Computed values

Formula	Symmetry	Method	Heat of formation [eV per atom]
InAu2Sb	Amm2	DFT-PBEsol	-0.14